Simulation summary

## hcp Au [P6_3/mmc]
r²SCAN results
L* value: 79
CIE a*: 12
CIE 1976 b* coordinate: 5
CIELAB chroma C*: 13

## La3CuAg2In3 [P-62m]
r²SCAN results
L* value: 80
CIE a*: -1
CIE 1976 b* coordinate: 6
CIELAB chroma C*: 6

## Sc3AgAu2 [P-3m1]
r²SCAN results
L* value: 64
CIE a*: 16
CIE 1976 b* coordinate: 2
CIELAB chroma C*: 16

## Sc2MoFe3 [P6_3/mmc]
r²SCAN results
L* value: 78
CIE a*: 0.00
CIE 1976 b* coordinate: 2
CIELAB chroma C*: 2

## Zr9Ni2P4 [P4/mbm]
r²SCAN results
L* value: 75
CIE a*: 1
CIE 1976 b* coordinate: 6
CIELAB chroma C*: 6

## Ni5Zn4Al [P4/mmm]
r²SCAN results
L* value: 79
CIE a*: 0.00
CIE 1976 b* coordinate: 16
CIELAB chroma C*: 16

## Mg2Au3Ga2 [C2/m]
r²SCAN results
L* value: 82
CIE a*: 2
CIE 1976 b* coordinate: -4
CIELAB chroma C*: 4

## Pt2TiSi [Cmcm]
r²SCAN results
L* value: 80
CIE a*: -1
CIE 1976 b* coordinate: 2
CIELAB chroma C*: 2

## Y6GaSe3S2 [C2/m]
r²SCAN results
L* value: 62
CIE a*: 5
CIE 1976 b* coordinate: 5
CIELAB chroma C*: 7

## Fe2Ni5Al [I4/mmm]
r²SCAN results
L* value: 83
CIE a*: -1
CIE 1976 b* coordinate: 1
CIELAB chroma C*: 1

## YSc2Ag6 [C2/m]
r²SCAN results
L* value: 77
CIE a*: -2
CIE 1976 b* coordinate: 4
CIELAB chroma C*: 4

## YMnAl [Imma]
r²SCAN results
L* value: 77
CIE a*: 4
CIE 1976 b* coordinate: 4
CIELAB chroma C*: 6

## Hf3NbRu2 [P4/mmm]
r²SCAN results
L* value: 79
CIE a*: 1
CIE 1976 b* coordinate: 7
CIELAB chroma C*: 7

## Dy5Ge3C [P6_3/mcm]
r²SCAN results
L* value: 72
CIE a*: -6
CIE 1976 b* coordinate: 1
CIELAB chroma C*: 6

## Ca5Ni6Ge6 [Im-3m]
r²SCAN results
L* value: 76
CIE a*: -2
CIE 1976 b* coordinate: 12
CIELAB chroma C*: 13

## Sr3Al2ZrO9 [P-3m1]
r²SCAN results
L* value: 21
CIE a*: -4
CIE 1976 b* coordinate: -11
CIELAB chroma C*: 12

## LaZn5Ga7 [Imm2]
r²SCAN results
L* value: 91
CIE a*: 1
CIE 1976 b* coordinate: 1
CIELAB chroma C*: 1

## SrNi3Rh4O12 [Im-3]
r²SCAN+U results
L* value: 63
CIE a*: -2
CIE 1976 b* coordinate: 0.00
CIELAB chroma C*: 2

## TiNb14In [P4/mmm]
r²SCAN results
L* value: 81
CIE a*: 5
CIE 1976 b* coordinate: 5
CIELAB chroma C*: 7

## CuAsSe [P-3m1]
r²SCAN results
L* value: 64
CIE a*: 4
CIE 1976 b* coordinate: 2
CIELAB chroma C*: 5

## Y4GePSe2 [P2/m]
r²SCAN results
L* value: 62
CIE a*: 2
CIE 1976 b* coordinate: 2
CIELAB chroma C*: 2

## ZrTi2 [Cmcm]
r²SCAN results
L* value: 83
CIE a*: 0.00
CIE 1976 b* coordinate: 2
CIELAB chroma C*: 2

## TaPd2Ag [P4/mmm]
r²SCAN results
L* value: 79
CIE a*: -1
CIE 1976 b* coordinate: 10
CIELAB chroma C*: 10

## SrCaAgGa [Amm2]
r²SCAN results
L* value: 81
CIE a*: 2
CIE 1976 b* coordinate: 8
CIELAB chroma C*: 8

## UFeGa [P-62m]
r²SCAN results
L* value: 81
CIE a*: 0.00
CIE 1976 b* coordinate: 4
CIELAB chroma C*: 4

## Pt2TeSe [R3m]
r²SCAN+rVV10 results
L* value: 82
CIE a*: -4
CIE 1976 b* coordinate: 2
CIELAB chroma C*: 5

## TaCrIr2 [I4/mmm]
r²SCAN results
L* value: 79
CIE a*: 0.00
CIE 1976 b* coordinate: -1
CIELAB chroma C*: 1

## Y2Ru3Rh [R-3m]
r²SCAN results
L* value: 87
CIE a*: -1
CIE 1976 b* coordinate: 3
CIELAB chroma C*: 3

## CsInGe [P4/nmm]
r²SCAN results
L* value: 77
CIE a*: 1
CIE 1976 b* coordinate: 4
CIELAB chroma C*: 4

## La3IrAg2 [Cmmm]
r²SCAN results
L* value: 77
CIE a*: -3
CIE 1976 b* coordinate: 1
CIELAB chroma C*: 3

## Cs2Yb2AsP [P4mm]
r²SCAN+rVV10 results
L* value: 53
CIE a*: -3
CIE 1976 b* coordinate: -8
CIELAB chroma C*: 8

## Y6AuSe2S3 [C2/m]
r²SCAN results
L* value: 77
CIE a*: -1
CIE 1976 b* coordinate: 15
CIELAB chroma C*: 15